Calculated properties

*CH3CH2I → *CH2CH2I + *H on CH2CHCHCH2*-precovered Mo(110), 1.8 CH2CHCHCH2* nm⁻², in-plane cell area 1.12 nm²
functional: RPBE//rev-vdW-DF2
remark: an adsorbed state may be short-lived; the layer has a lower arrangement that the search missed; the saddle is mainly another motion than the bond's breaking; further bonds break past the saddle
Ea of the reverse step, with the products adsorbed apart as the reference: 0.19 eV

reaction AlH(CH3)2* → Al(CH3)2* + H* on Al-terminated RuAl(100) precovered with 1.9 dmbd per nm², 1.61 nm² cell, dmbd: 2,3-dimethylbutadiene
functional: r²SCAN+rVV10//rev-vdW-DF2
remark: the same calculation in rev-vdW-DF2 missed its lab check on clean surfaces' barriers; the program warned about an electronic state
Ea of the reverse step, with the products adsorbed apart as the reference: 1.17 eV

elementary step Si3H8* → SiH3SiHSiH3* + H* on CoSi(100) (Co/Si termination) precovered with 1.9 cyclopentadienyl (Cp) per nm², in-plane cell area 1.56 nm²
functional: r²SCAN+rVV10//rev-vdW-DF2
remark: the same calculation in rev-vdW-DF2 missed its lab check on clean surfaces' barriers; the slab's lower magnetic state isn't used
Ea of the reverse step, with the products adsorbed apart as the reference: 0.92 eV
saddle-point energy with respect to the gaseous reactant: -3.24 eV

SiHCl3* → SiHCl2* + Cl* step on a RhSi(011) surface (MnP type, b < a < c) terminated by Si and precovered with 12.6 Si atoms per nm², in-plane cell area 1.58 nm²
functional: optB88-vdW//rev-vdW-DF2
remark: the same calculation in rev-vdW-DF2 missed its lab check on clean surfaces' barriers; the surface itself rearranges; the search may have missed a lower arrangement of the layer; the saddle is mainly another motion than the bond's breaking
Ea of the reverse step, with the products adsorbed apart as the reference: 1.32 eV

Si3H8(ads) → SiH3SiH2SiH2(ads) + H(ads) on NiSi2(111) (Si termination, Cl precoverage 8.7 nm⁻²), in-plane cell area 1.15 nm²
functional: RPBE//rev-vdW-DF2
remark: the surface itself rearranges; the layer rearranges into a higher form than its reference, and a lower one may exist
Ea of the reverse step, with the products adsorbed apart as the reference: 0.80 eV
saddle-point energy with respect to the gaseous reactant: 2.73 eV
coverage-induced shift of the transition-state energy from its clean-surface value, both relative to the gas phase: 1.56 eV

AlH(CH3)2(ads) → Al(CH3)2(ads) + H(ads) on Al3Ta(110) (Al termination, Ta precoverage 17.9 nm⁻²), in-plane cell area 1.4 nm²
functional: optB88-vdW//rev-vdW-DF2
remark: the same calculation in rev-vdW-DF2 missed its lab check on clean surfaces' barriers
Ea of the reverse step, with the products adsorbed apart as the reference: 0.71 eV
saddle-point energy with respect to the gaseous reactant: -3.25 eV
coverage-induced shift of the transition-state energy from its clean-surface value, both relative to the gas phase: -2.05 eV

the reaction SiHCl3* → SiHCl2* + Cl* on Ni/Si-terminated NiSi(111) precovered with 7.8 Ni per nm², 1.16 nm² cell
functional: RPBE//rev-vdW-DF2
remark: an adsorbed state may be short-lived; only an estimate, as no saddle converged
Ea of the reverse step, with the products adsorbed apart as the reference: 1.28 eV

reaction H2* + Cl* → HCl* + H* on Ni-terminated δ-Ni2Si(100) (axes b < a < c) precovered with 5.7 Cl per nm², in-plane cell area 1.05 nm²
functional: optB88-vdW//rev-vdW-DF2
remark: the same calculation in rev-vdW-DF2 missed its lab check on clean surfaces' barriers; an adsorbed state may be short-lived
Ea of the reverse step, with the products adsorbed apart as the reference: 0.64 eV

reaction Si3H8* + F* → SiH3SiH2SiH2* + HF* on Si-terminated IrSi(011) (axes b < a < c) precovered with 5.1 F per nm², in-plane cell area 1.57 nm²
functional: r²SCAN+rVV10//rev-vdW-DF2
remark: the same calculation in rev-vdW-DF2 missed its lab check on clean surfaces' barriers; the barrier may be too high, as the path starts above the reactants' lowest state; the layer rearranges into a higher form than its reference, and a lower one may exist; only an estimate, as no saddle converged; further bonds break past the saddle
Ea of the reverse step, with the products adsorbed apart as the reference: 1.93 eV

the reaction SiHCl3* → SiHCl2* + Cl* on Si-terminated tetragonal MoSi2(112) precovered with 5.6 I per nm², 1.24 nm² cell
functional: RPBE//rev-vdW-DF2
remark: the surface itself rearranges; the layer rearranges into a higher form than its reference, and a lower one may exist; the barrier may be too high, as the path starts above the reactants' lowest state; the search may have missed a lower arrangement of the layer
Ea of the reverse step, with the products adsorbed apart as the reference: 0.77 eV

Si3H8* dissociation to SiH3SiH2SiH2* + H* on the (110) face of Si-terminated Mo3Si carrying 3.0 CO per nm², in-plane cell area 1.35 nm²
functional: r²SCAN+rVV10//rev-vdW-DF2
remark: the same calculation in rev-vdW-DF2 missed its lab check on clean surfaces' barriers
Ea of the reverse step, with the products adsorbed apart as the reference: 0.33 eV
saddle-point energy with respect to the gaseous reactant: -2.02 eV
coverage-induced shift of the transition-state energy from its clean-surface value, both relative to the gas phase: 0.05 eV

HCl* decomposition into Cl* + H* on aluminum/rhodium-terminated RhAl(110) with 8.9 oxygen atoms per nm² already adsorbed, in-plane cell area 1.01 nm²
functional: optB88-vdW//rev-vdW-DF2
remark: the same calculation in rev-vdW-DF2 missed its lab check on clean surfaces' barriers; the surface itself rearranges; the saddle has no imaginary mode on a rigid slab; may include a further rebuilding of the surface
Ea of the reverse step, with the products adsorbed apart as the reference: 1.25 eV

AlH(CH3)2* → AlH(CH3)* + CH3* on CH3-precovered (8.6 nm⁻²) Al/Sc-terminated Al3Sc(111), in-plane cell area 1.16 nm²
functional: rev-vdW-DF2
remark: this method missed its lab check on clean surfaces' barriers; the layer rearranges into a higher form than its reference, and a lower one may exist
Ea of the reverse step, with the products adsorbed apart as the reference: 0.46 eV

SiH2Cl2* → SiH2Cl* + Cl* step on CsCl-type RuSi(110) with Ru/Si termination and a PF3 precoverage of 3.1 nm⁻², in-plane cell area 0.97 nm²
functional: rev-vdW-DF2
remark: this method missed its lab check on clean surfaces' barriers; the barrier may be too high, as the path starts above the reactants' lowest state
Ea of the reverse step, with the products adsorbed apart as the reference: 0.65 eV
saddle-point energy with respect to the gaseous reactant: -0.50 eV
coverage-induced shift of the transition-state energy from its clean-surface value, both relative to the gas phase: 0.26 eV

formation of CH3CHOH* and H* from CH3CH2OH* on the Ir(111) slab with Cp preadsorbed at a surface density of 1.9 nm⁻², in-plane cell area 1.61 nm²
functional: RPBE//rev-vdW-DF2
remark: the layer has a lower arrangement that the search missed
Ea of the reverse step, with the products adsorbed apart as the reference: 0.66 eV

the reaction SiHCl3* → SiCl3* + H* on Si-terminated tetragonal WSi2(112) precovered with 14.5 Si per nm², 1.24 nm² cell
functional: RPBE//rev-vdW-DF2
remark: the surface itself rearranges; the search may have missed a lower arrangement of the layer
Ea of the reverse step, with the products adsorbed apart as the reference: 2.03 eV

SiH4* → SiH3* + H* on Rh(111) with 2.5 Me-amd per nm², 1.57 nm² cell, Me-amd: N,N'-dimethylacetamidinate
functional: RPBE//rev-vdW-DF2
remark: a bond is so stretched that an adsorbate may be little more than its pieces; the path may rise further; only an estimate, as no saddle converged
Ea of the reverse step, with the products adsorbed apart as the reference: 2.34 eV

reaction HI* → H* + I* on Ru(0001) precovered with 1.9 (EtCp) per nm², in-plane cell area 1.59 nm²
functional: RPBE//rev-vdW-DF2
Ea of the reverse step, with the products adsorbed apart as the reference: 2.42 eV

the reaction CH3* → CH2* + H* on Si-terminated CoSi2(111) precovered with 5.4 CH3 per nm², 1.12 nm² cell
functional: RPBE//rev-vdW-DF2
remark: the surface itself rearranges; counts from the reactant's rearranged layer
Ea of the reverse step, with the products adsorbed apart as the reference: 0.66 eV
coverage-induced shift of the transition-state energy from its clean-surface value, both relative to the gas phase: 0.11 eV

TaBr* to Ta* + Br* step over Si-terminated TaSi2(10-12) pre-covered by Cl at 3.9 per nm², in-plane cell area 1.53 nm²
functional: RPBE//rev-vdW-DF2
remark: an adsorbed state may be short-lived; only an estimate, as no saddle converged
Ea of the reverse step, with the products adsorbed apart as the reference: 0.69 eV

reaction H2* → 2 H* on Al-terminated Al3Ti(110) precovered with 21.4 H per nm², in-plane cell area 1.4 nm²
functional: r²SCAN+rVV10//rev-vdW-DF2
remark: the same calculation in rev-vdW-DF2 missed its lab check on clean surfaces' barriers; the surface itself rearranges; the barrier may be too high, as the path starts above the reactants' lowest state; the layer rearranges into a higher form than its reference, and a lower one may exist; DFT didn't follow the whole path
Ea of the reverse step, with the products adsorbed apart as the reference: 1.18 eV